Computed values

When an In atom (bonded to 6 O; 3.58 Å from the defect) at an O vacancy (charge 0; the missing O was bonded to 1 In and 2 Ga; nearest metals Ga at 1.3 Å, In at 1.9 Å, Ga at 2.0 Å, Zn at 3.3 Å and Ga at 3.4 Å) in amorphous mixed oxide of indium, gallium and zinc in the atomic proportions 1:4:1 is calculated with r2SCAN (remark: not checked against measurements; a learned potential made the glass; with the core hole its sign may differ), the initial-state In 1s binding-energy shift (relative to its element's mean in the defect-free film) is -0.24 eV and the initial-state In 1s binding-energy shift (relative to the same atom without the defect) is 0.02 eV.